{"compound": "reidite (ZrSiO4)", "space_group": "I41/a", "system": "+2% biaxial strain in the (100) plane", "method": "PBEsol", "calculated bandgap [eV]": 4.08, "lab value": "unstrained ZrSiO4 (body-centred tetragonal, I41/amd): band gap = 6.5 eV (approximate)"}
{"compound": "RhCo", "space_group": "P-6m2", "system": "ε_biax = +1.5% in the (11-20) plane, all other strains zero", "method": "PBE", "calculated bandgap [eV]": 0.00}
{"compound": "WSeTe", "system": "sheet, biaxial strain ε_∥ = -2.4%", "method": "HSE06@PBE", "calculated bandgap [eV]": 1.77}
{"compound": "PtPdSe2S2", "system": "sheet", "method": "GLLB-SC", "calculated bandgap [eV]": 1.90}
{"compound": "CdLiBi", "space_group": "P4/nmm", "method": "PBEsol", "calculated bandgap [eV]": 0.00}
{"compound": "SbInSe2Te", "system": "sheet, at the lattice parameters of SbGaSe2Te", "method": "HSE06", "calculated bandgap [eV]": 0.92}
{"compound": "Zr3Cu4Ge2", "space_group": "P-62m", "system": "+1% [1-100] uniaxial strain", "method": "PBEsol", "calculated bandgap [eV]": 0.00}
{"compound": "BaSrZr2O6", "space_group": "Amm2", "method": "PBE+U", "calculated bandgap [eV]": 3.31}